Simulation summary

Crystal	Symmetry	Case	Functional	Remark	net magnetization [μB per atom]
RhCo3Ni2Al6(001)	C2/m	18.3 Å film	HSEsol	-	0.31
MnBr2 (manganese dibromide)	P63mc	two-dimensional (2D) nanosheet, 2 layers	DFT (LDA)	-	1.67
MnIr2Ni6	P-1	(100) surface, 8.6 Å film	TASK	not the ground state	1.21
Fe8Pt(100)	I4/mmm	4.3 Å film	r2SCAN+SOC	-	2.70
USbTe(100)	P4/nmm	10.6 Å film	DFT (LDA)	-	0.85
AgNiO2 (silver nickel oxide)	C2/c	(001) face, 7.4 Å film	HSE12	-	0.25
FeCo3Pd2(10-10)	P-3m1	6.8 Å film	DFT (r2SCAN)	-	1.55
RuCo2Ni	P-6m2	-	DFT (LDA)	-	0.79
La2CrGa6(110)	Fm-3m	9.4 Å film	DFT (PBEsol)	not the ground state	0.37
DyTiGe	-	film, in (001) orientation,, about 8 Å thick, with Sc for the outermost Dy	DFT (r2SCAN)	-	0.26
Np2NSb	R-3m	(11-20) surface, 10.0 Å film	DFT (LDA)	-	1.91
Zr3Mn3Ge2Si(10-10)	P-62m	5.7 Å film	hybrid DFT (HSE06)	-	1.05
Pt5NiCu6(001)	Immm	11.4 Å film	DFT (r2SCAN)	-	0.08
CoPt2Cu(11-20)	R3m	8.0 Å film	DFT (r2SCAN)	-	0.69
Fe4Ge	-	film, in (110) orientation,, about 9 Å thick, with Os for the outermost Fe	DFT (PBEsol)	-	1.28
Ni7Li3Cu2	Pmm2	-	DFT (r2SCAN)	-	0.28
TaCo5(100)	Cmmm	3.6 Å film	hybrid DFT (HSE06)	-	1.40
WCoGe	P-62m	-	HSE12s	-	0.40
HfMn2O3	P-62c	-	hybrid DFT (HSE06)	-	1.34
KNa2CrO4(100)	I-42m	14.4 Å film	r2SCAN+rVV10	-	0.12
CoAg(10-10)	P-3m1	9.3 Å film	r2SCAN+rVV10	-	0.96
Fe2Ir3(10-11)	R-3m	9.2 Å film	DFT (PBEsol)	-	1.00
PrCu9Cd2	P4/mbm	-	hybrid DFT (HSE06)	-	0.18
CoPdNi3(11-20)	R3m	7.6 Å film	DFT (LDA)	-	0.83